| crystal | system | theory | remark | result |
|---|---|---|---|---|
| clean TiN(100) | reaction GaMe3 → C3H8Ga* + H* (by C-H scission, with the H going to the surface's N; GaMe3 = trimethylgallium), 1.16 nm² cell | r2SCAN+rVV10 | - | newly formed H-N bond length in the product 1.06 Å |
| amorphous Si3N4 with 4.3 NH2 and 4.3 NH per nm² | reaction iPrOH → OiPr* + H* (by O-H scission, opening one of the surface's Si-N bonds; iPrOH = isopropanol), 1.16 nm² cell | r2SCAN+rVV10 | its edge-sharing tetrahedra may be unusually reactive; one patch of a glass that a learned potential made; the slab has a lower form | newly formed H-N bond length in the product 1.01 Å; newly formed O-Si bond length in the product 1.66 Å |